When interstitial hydrogen in BaSiO3 (space group R-3m, rhombohedral) is calculated with r2SCAN with HSE06 band edges, the transition level above valence band (+1/-1) is 3.17 eV and the transition level below conduction band (+1/-1) is 2.14 eV.
We ran DFT-HSE06 on a substitutional arsenic impurity at the silicon site neighboring a substitutional carbon impurity at the oxygen site in alpha-quartz SiO2 (remark: As_Si–C_O(-3) has rearranged away from the named sites; the host may rearrange around As_Si–C_O(-3); As_Si–C_O(-3) may not be converged; As_Si–C_O can rearrange into a lower defect) and found that its binding energy (positive if they attract) (As_Si(-1) + C_O(-2) → As_Si–C_O(-3)) is -0.70 eV.
We ran DFT-r2SCAN on a (100)-oriented Fe7Ir surface (space group P4/mmm, tetragonal) (terminated by 4 Fe over Fe3Ir) and found that its work function is 4.79 eV.
When SrTeSe2 (space group Pm) is calculated with r2SCAN+rVV10 with HSE06 band edges, the n type limit below conduction band is 0.17 eV.
We ran r2SCAN with HSE06 band edges on interstitial hydrogen in wadeite (K2ZrSi3O9) (defect formation energy minimized over growth conditions) and found that its formation energy with Fermi level at valence band top (charge +1) is -2.11 eV, its formation energy with Fermi level at valence band top (charge 0) is 3.33 eV and its formation energy with Fermi level at valence band top (charge -1) is 6.80 eV.
We ran r2SCAN+U+rVV10 on V3TeBr4Cl3 (space group P1, triclinic) and found that its nearest neighbours (V–Cl) is 2.37 Å, its nearest neighbours (V–Br) is 2.50 Å and its nearest neighbours (V–Te) is 2.65 Å.
When the germanium vacancy in GeAsS (space group Pnna, orthorhombic) (4c site (0.25, 0, 0.24), most favorable growth conditions for this defect) is calculated with r2SCAN+rVV10 with HSE06 band edges (remark: further charges may be stable), the formation energy with Fermi level at valence band top (charge +2) is 1.66 eV, the formation energy with Fermi level at valence band top (charge +1) is 2.19 eV, the formation energy with Fermi level at valence band top (charge 0) is 2.65 eV, the formation energy with Fermi level at valence band top (charge -1) is 3.43 eV and the formation energy with Fermi level at valence band top (charge -2) is 5.26 eV.
When a substitutional fluorine impurity at the tellurium site in BiGeTe3 (space group P-31m, trigonal) is calculated with r2SCAN+rVV10 with HSE06 band edges, the transition level above valence band (+1/-1) is 0.27 eV and the transition level below conduction band (+1/-1) is 0.48 eV.